Simulation summary

PBE run on GeSi2 in P3m1 finished: average volume per atom = 21.5 Å^3/atom
PBEsol run on monoclinic HgBe7Te8 in No. 6 finished: hole effective mass m_h* harmonically averaged over directions = 0.302 m_e
PBEsol run on rhombohedral ordered Sn0.25Ge0.75Te in No. 166, +1.6% biaxial strain in the (10-10) plane finished: average volume per atom = 27.6 Å^3/atom
PET-MAD-S 1.6 (machine-learned potential) run on Pt4SiGe3 in Pm, +3% biaxial strain in the (001) plane, other dimensions held finished: strain-induced change in total energy = 27.47 meV atom⁻¹, half-trace of the in-plane stress tensor (compression negative) = 8.390 GPa